Computed values

| compound | case | theory | remark | distance between the attacked As and the leaving Se [Å] | r(As_attacked–F_molecule) [Å] | internuclear distance r from the transferred H to the F of the attacking molecule [Å] | distance between the leaving Se and the transferred H [Å] |
|---|---|---|---|---|---|---|---|
| amorphous As2Se3 | reaction As-Se + HF → As-F + H-Se of one molecule with one As-Se bond, at one 2.49 Å bond picked for a low transition state, with the attacked As bonded to 3 Se, and the leaving Se to 2 As at an angle of 90° to the bond, with the molecule beside it, before it reacts | r2SCAN+rVV10 | a learned potential made the glass | 2.64 | 3.30 | 0.97 | 2.14 |